DFT results

r2SCAN+rVV10 run on bare Ge(100) slab with p(2×2) dimer buckling, surface Ge atom (bonded to 3 Ge, and to C of the adsorbate; 0.5 Å below the adsorbate-free surface's top heavy atom) beside intact adsorbed acetylacetone (enol), coverage 0.78 × 10¹⁴ cm⁻² finished: smallest bond length d(Ge–Ge) = 2.44 Å, longest Ge–Ge bond length = 2.48 Å, length of the Ge-C bond to the adsorbed species = 2.05 Å